## α-cristobalite SiO2(101) surface with 4.9 Cl atoms per nm², O atom (in O3; bonded to O, and to Si of the surface) of reacted O3 (turned into ClO3 (with Cl from the slab, on Si)), coverage 0.61 per nm²
HSE06 ΔSCF on r2SCAN+rVV10 geometries results
remark: not checked against measurements; other products may be lower; less sure, as electrons probably drifted into a level that the hole pulls down
O 1s binding energy shift relative to O bonded to O in gas-phase O3: -3.26 eV

## Ba-doped polar orthorhombic ZrO2 (Pca2₁) with Ba on 6.25% of cation sites and charge-compensating vacancies on 3.12% of O sites, (001) film at 0% biaxial strain, one quasi-random Zr30Ba2O62 cell, uniform polarization reversal through the tetragonal structure
HSE06 on r2SCAN+rVV10 geometries results
remark: not checked against measurements; the tetragonal structure is distorted; the reversed state isn't stable
barrier height to the tetragonal (t) phase: 30.1 meV per formula unit

## initially bare amorphous HfO2, then modified (added HCl: 7.5 per nm²), recoil ejection of HfCl4 from the surface, kick along the outward normal to the group HfCl4 as a whole with ligands that it shared with its neighbours, which has 2 Hf-Cl and 2 Cl-Hf bonds to the surface and whose Hf lies 2.09 Å below the highest atom, 1.19 nm² cell at 0 K, one trajectory after a recoil of 4.046 eV
r2SCAN molecular dynamics results
remark: may be off, as the trajectory didn't conserve energy well; a learned potential made the glass
backward pull on the HfCl4 unit 514.3 fs into the trajectory: -0.14 eV/Å
backward pull on the HfCl4 unit 625.3 fs into the trajectory: 0.02 eV/Å
backward pull on the HfCl4 unit 737.8 fs into the trajectory: 0.03 eV/Å

## isolated Co adatom on the single-layer Cu0.75Co0.25/Cu(100) surface alloy
transition-state theory on RPBE with PBEsol's prefactor results
remark: not checked against measurements; the added element's arrangement is assumed
k_hop per path along the easiest direction (T = 25 °C): 0.00047 s⁻¹
k_hop per path along the easiest direction (T = 100 °C): 0.78 s⁻¹
k_hop per path along the easiest direction (T = 250 °C): 3700 s⁻¹
k_hop per path along the easiest direction (T = 400 °C): 400000 s⁻¹

## antipolar Pbca phase of Hf0.5Zr0.5O2 with Y and Ta substituted on 6.25% and 6.25% of the cation sites, respectively, clamped to the polar phase's (001) plane at -2% biaxial strain, in its own lowest orientation, one quasi-random Hf14Zr14Y2Ta2O64 cell
r2SCAN+rVV10 results
effective coordination number of Ta: 6.7
mean Ta bond length: 2.052 Å
effective coordination number of O: 3.4
mean O bond length: 2.137 Å

## amorphous oxide of In and Zn in the atomic ratio 1:2, Zn atom (bonded to 5 O; 3.55 Å from the defect) at interstitial H (charge -1; as a hydroxyl; nearest metals Zn at 2.2 Å, Zn at 2.4 Å, Zn at 2.5 Å, Zn at 2.5 Å and Zn at 2.6 Å)
HSE06 on r2SCAN geometries results
remark: such values missed their lab check; a learned potential made the glass; it may ionize in a larger cell; metals trap two of the electrons, and in HSE06 such forms are almost never as stable as charge +1; includes a lasting rearrangement of the glass
C_Q (e²qQ/h) of ⁶⁷Zn: 17.9 MHz

## wurtzite gallium(III) nitride, defect pair of Fe replacing Ga and P replacing N (Fe(Ga)–P(N)), charge -1, spin 2, about Cs symmetry, nucleus: Ga with 3 N at 1.95 Å and 1 P at 2.20 Å, 3.75 Å from the atom with the most spin
HSE06 results
C_Q(⁶⁹Ga): -11.2 MHz
quadrupolar asymmetry parameter η_Q: 0.24
atomic spin population (Voronoi partitioning): 0.005 electrons
s-orbital spin population in the atom's PAW sphere: -0.002 electrons
PAW-sphere p spin population of the atom: -0.001 electrons
d-orbital spin population in the atom's PAW sphere: 0.002 electrons

## Co [P63/mmc], cleavage through a sheet of interstitial O in the (0001) plane, 4.78 O per nm² or 1 per 4 primitive cells of the plane, neutral cell, cut between atomic planes 1.98 Å apart
PBEsol results
energy per unit area to pull the two half-crystals rigidly apart by 0.25 Å: 0.338 J/m2
energy per unit area to pull the two half-crystals rigidly apart by 0.45 Å: 0.845 J/m2
energy per unit area to pull the two half-crystals rigidly apart by 0.65 Å: 1.369 J/m2
energy per unit area to pull the two half-crystals rigidly apart by 0.9 Å: 1.934 J/m2
energy per unit area to pull the two half-crystals rigidly apart by 1.4 Å: 2.671 J/m2
energy per unit area to pull the two half-crystals rigidly apart by 2.2 Å: 3.131 J/m2

## gaseous Si(vinyl)4, name: tetravinylsilane
binary-encounter-Bethe (BEB) theory on G0W0 levels//ωB97X-D3(BJ) results
remark: not checked against measurements
peak position of the electron-impact ionization cross section: 69 eV

## amorphous In-Ga oxide (In:Ga = 1:2), Ga atom (bonded to 5 O; 2.43 Å from the defect) at interstitial H (charge -1; as a hydroxyl; nearest metals Ga at 2.3 Å, Ga at 2.4 Å, Ga at 2.6 Å, Ga at 3.0 Å and In at 3.3 Å)
LAK on r2SCAN geometries results
remark: such values missed their lab check; a learned potential made the glass; metals trap two of the electrons, and in HSE06 such forms are almost never as stable as charge +1
⁷¹Ga quadrupolar coupling constant C_Q: -10.8 MHz

## oxidation of the Ge–Si bond in the SiGe cluster model GeH2(SiH3)-SiH3 by H2O2 in aqueous solution, 4 further explicit waters, etchant at 1 mol/L, multistep oxidation
r2SCAN-D4/SMD//B3LYP-D4 results
remark: this method missed its lab check
free energy of the pre-reaction complex with respect to the isolated reactants at 25 °C: 27.3 kJ mol⁻¹
Gibbs energy of the uncleaved intermediate referenced to infinitely separated reactants at 25 °C: 87.8 kJ mol⁻¹
Gibbs energy of the second transition state relative to the separated reactants (Ge-O forms, Ge-Si breaks, O-O breaks and H transfer, 25 °C): 85.6 kJ/mol
ΔG of the product complex vs. separated reactants (25 °C): -387.6 kJ mol⁻¹

## amorphous oxide of In and Ga in the atomic ratio 1:5, O atom (neighbours Ga at 1.87 Å (which has 4 O), Ga at 1.98 Å (4 O), Ga at 1.99 Å (4 O), In at 2.28 Å (6 O); H at 2.28 Å; 2.28 Å from the defect) at an O vacancy holding two H (charge 0; as two H on metals; the missing O was bonded to 3 Ga; nearest metals Ga at 2.0 Å, Ga at 2.1 Å, Ga at 2.5 Å, Ga at 3.4 Å and In at 3.5 Å)
HSE06 ΔSCF on r2SCAN geometries results
remark: not checked against measurements; a learned potential made the glass
ΔE_B(O 1s) with respect to the pristine-film O average: 0.36 eV

## amorphous In-Ga-Zn oxide (In:Ga:Zn = 2:3:1), Zn atom (bonded to 4 O at 1.91 to 2.03 Å), defect-free, quenched sample 6
r2SCAN with semicore states results
remark: such values missed their lab check; a learned potential made the glass
C_Q (e²qQ/h) of ⁶⁷Zn: 12.6 MHz

## thermal atomic layer deposition of Mo on Mo(110) using MoCl4, O2 and NH3, pulsed in that order, doses: 10 Pa for 2 s then 100 Pa for 10 s then 100 Pa for 10 s, with 5 s purges
a mean-field microkinetic model on RPBE//rev-vdW-DF2 (worse than guessing on published processes) results
remark: this model missed its lab check; saturation is unsure, as dense layers rebuild the surface; no growth of Mo; that may be false, as this functional puts deposition too far uphill
net Mo deposition per ALD cycle at 400 °C: -0.052 atoms/nm²

## transition state of the gas-phase protolysis SiH3N(CH3)2 + (CH3)2NNH2 → SiH2(N(CH3)2)(NHN(CH3)2) + H2, singlet path
ωB97X-D3(BJ) results
Si-H distance (breaking bond): 1.87 Å
Mayer bond order of the scissile silicon–hydrogen bond: 0.46
H-N distance (breaking bond): 1.23 Å
Mayer bond order of the scissile hydrogen–nitrogen bond: 0.45
length of the forming Si–N bond: 1.89 Å
MBO of the forming Si–N bond: 0.68

## CH3 adsorbed on Si-terminated MnP-type RhSi(011) (axes b < a < c) precovered with 12.6 Si per nm², 1.58 nm² cell
optB88-vdW//rev-vdW-DF2 results
remark: the same calculation in rev-vdW-DF2 missed its lab check on clean surfaces; the search may have missed a lower arrangement of the layer
adsorption energy, with more negative values meaning stronger binding: -2.66 eV
ΔE_ads relative to the clean surface (positive = weaker adsorption): -0.04 eV